Simulation summary

Formula; Case; Method; Remark; Result
am-InGaZnO4; O atom (bonded to 1 In, 1 Ga and 1 Zn at 1.84 to 2.16 Å), quenched sample no. 3, free of defects; r²SCAN with semicore states; "such values missed their lab check; a learned potential made the glass"; C_Q (e²qQ/h) of ¹⁷O 5.50 MHz
amorphous In2O3; "O atom (bonded to 4 In; 3.33 Å from the defect) at an O vacancy (charge 0; the missing O was bonded to 4 In; nearest metals In at 1.6 Å, In at 2.1 Å, In at 2.1 Å and In at 2.7 Å)"; HSE06 on r²SCAN geometries; "such values missed their lab check; a learned potential made the glass; it may ionize in a larger cell"; C_Q (e²qQ/h) of ¹⁷O 1.93 MHz
a-In-Ga-O (cation ratio In:Ga = 1:5); "O atom (neighbours Ga at 1.91 Å (which has 5 O), In at 2.12 Å (6 O), In at 2.13 Å (5 O); 2.78 Å from the defect) at an O vacancy (charge 0; the missing O was bonded to 1 In and 2 Ga; nearest metals In at 1.5 Å, Ga at 1.8 Å, Ga at 2.5 Å, Ga at 3.4 Å and Ga at 3.7 Å)"; DFT-r2SCAN; "such values missed their lab check; a learned potential made the glass"; "C_Q (e²qQ/h) of ¹⁷O 3.07 MHz; η (EFG) 0.78"
amorphous 2:1:3 indium-gallium-zinc oxide; "O atom (bonded to 1 In, 1 Ga and 2 Zn; 3.05 Å from the defect) at interstitial H (charge -1; as a hydroxyl; nearest metals Zn at 2.4 Å, Zn at 2.5 Å, In at 2.6 Å, In at 2.6 Å and In at 2.7 Å)"; HSE06 on r²SCAN geometries; "such values missed their lab check; a learned potential made the glass; metals trap two of the electrons, and in HSE06 such forms are almost never as stable as charge +1; includes a lasting rearrangement of the glass"; C_Q (e²qQ/h) of ¹⁷O 3.51 MHz